Task: estimate the HSE06, as a correction to r²SCAN+U+rVV10 result for the MnO5Se (110) surface [C2/c, #15].
Answer: ionization energy I from DFT-HSE06 8.81 eV and electron affinity χ of the lowest-energy surface calculated with HSE06 6.83 eV

Task: estimate the DFT (r2SCAN) result for Sc3BiAs [Pnma].
Answer: average surface energy γ_avg of the Wulff particle 0.95 J m-2, surface area fraction of the dominant form on the equilibrium crystal shape 25 %, ECS flatness 1.03, elongation of the equilibrium crystal shape 1.07, sphericity Ψ of the equilibrium particle shape 0.95 and formation energy of a 5 nm nanoparticle -0.851 eV/atom

Q: What does DFT (r2SCAN) give for the (120) surface of TaMoFeCoSi2 [Pmn21] (remark: on (120), next to Co, Fe, Mo, Si and Ta)?
A: The r2SCAN E_act for surface dissociation of N2 (gas-phase initial state) is 0.38 eV, the r²SCAN barrier height ΔE‡ for dissociating adsorbed N2 is 1.13 eV, the transition-state energy E_TS for dissociative adsorption of N2 (r²SCAN) is 0.38 eV and the r2SCAN energy of N2 fragments coadsorbed on neighboring sites is -1.39 eV.

Task: estimate the DFT (r2SCAN) result for the zinc iron nitride ZnFe3N4 [P-43m, #215].
Answer: magnetic moment per atom 0.00 μB per atom

Task: estimate the r²SCAN+rVV10 result for the intermetallic Cu3Au2 (105) surface [I4/mmm, #139].
Answer: vacuum work function 4.91 eV

Task: estimate the DFT (r2SCAN) result for NdRb3Sb2O6 [P-3m1, #164] (remark: 4f moments left out).
Answer: magnetic moment per atom 0.00 μB per atom

Q: What does r²SCAN+rVV10 give for Y7Sb3Se6 [P-31m, #162]?
A: The E_form is -1.86 eV/atom.

Task: estimate the DFT (r2SCAN) result for the cobalt nickel germanide Co4Ni5Ge [Cmmm, #65] (remark: the magnetic order is undecided).
Answer: magnetic moment per atom 0.97 μB per atom

Q: What does r²SCAN+rVV10 give for a neutral Ag monovacancy (V_Ag) in thallium silver cadmium selenide TlAgCd2Se4 [Pmn21, #31]?
A: The change in net spin moment caused by a single vacancy is 0.00 μB.

Task: estimate the r²SCANh result for Li15CuNi4P8O32 [P1, #1].
Answer: energy gap at the r²SCANh level 2.37 eV and ΔE_g (smallest vertical gap minus band gap, r²SCANh) 0.00 eV

Task: estimate the DFT (r2SCAN) result for the manganese iron arsenide Mn2Fe3As4 [P42/m, #84].
Answer: bulk modulus B_0 68 GPa

Task: estimate the RPBE result for the (112) surface of Ti2CuGa5 [P4/mmm].
Answer: H adsorption energy (RPBE) -0.25 eV

Q: What does DFT (r2SCAN) give for IrScLaBaSiO3 [P4/nmm, #129]?
A: The E_form is -2.72 eV/atom.

Task: estimate the DFT (r2SCAN) result for the (211) facet of yttrium manganese oxide Y2Mn2O7 [Fd-3m, #227].
Answer: surface formation energy 1.88 J m-2

Q: What does DFT (r2SCAN) give for MoTmO4Cl [C2/m, #12] (remark: 4f moments left out)?
A: The magnetic moment per atom is 0.00 μB per atom.

Q: What does learned potential, on a structure that it relaxed and DFT didn't give for the (101) surface of L10 PtZn [P4/mmm]?
A: The ΔE_H* (MLFF energy and relaxation, not DFT-relaxed) is -0.42 eV, the ΔE_S* (MLFF energy and relaxation, not DFT-relaxed) is -1.06 eV and the adsorption energy of H relative to that of S from a machine-learned potential, on a structure relaxed with that potential rather than DFT is 0.63 eV.